Computed values

[r2SCAN] tetragonal Bi2 O4 Pt1 (P4/ncc): C11 = 61.1 GPa, C12 = 61.1 GPa, C13 = 39.3 GPa, C33 = 73.0 GPa, C44 = 20.6 GPa, C66 = 65.0 GPa
[HSE06] orthorhombic Au1 H2 K1 (Pnma): theoretical bandgap energy = 3.0 eV
[r2SCAN] orthorhombic Ge3 Pt2 Y3 (Cmcm): imaginary dielectric function ε2 (interband only) at 0.5 eV = 25, imaginary dielectric function ε2 (interband only) at 0.75 eV = 24, imaginary dielectric function ε2 (interband only) at 1 eV = 31, imaginary dielectric function ε2 (interband only) at 1.25 eV = 23, imaginary dielectric function ε2 (interband only) at 1.5 eV = 16, imaginary dielectric function ε2 (interband only) at 2 eV = 18
[r2SCAN] trigonal Fe4 Ta1 Ti1 (P-3m1) (remark: metallic, and in good metals electrons carry most of the heat): bulk-to-shear modulus ratio = 1.78, speed of longitudinal sound waves = 5.55 km/s, transverse wave speed cT = 3.14 km/s, mean sound speed = 3.49 km/s, θ_Debye = 438 K, amorphous limit of the lattice thermal conductivity = 1.2 W m-1 K-1
[r2SCAN] triclinic Na2 O7 P2 Pb1 (P-1): hole mass mh at 5 degrees from [101] = 2.8 m0, hole mass mh at 26 degrees from [10−1] = 3.6 m0, effective hole mass at 3 degrees from the direction perpendicular to the a–c plane = 19 m0
[r2SCAN] tetragonal Bi2 F1 Gd1 O4 (P4/mmm): 6p orbital population per Bi atom (occupied states) = 1.4, barycentre of the filled part of the Bi 6p band referenced to the valence band edge Ev = -3.42 eV, 2p orbital population per O atom (occupied states) = 4.9, barycentre of the filled part of the O 2p band referenced to the valence band edge Ev = -2.35 eV, 2p orbital population per F atom (occupied states) = 5.7, barycentre of the filled part of the F 2p band referenced to the valence band edge Ev = -1.84 eV
[r2SCAN] orthorhombic Al2 Au10 Ca1 (Fmmm): shortest Au–Al bond length = 2.65 Å, Au–Au nearest-neighbor distance = 2.79 Å, shortest Ca–Au bond length = 3.01 Å
[r2SCAN+rVV10] orthorhombic La3 P1 Sb2 (Fddd): shortest La–P bond length = 3.07 Å, shortest La–Sb bond length = 3.19 Å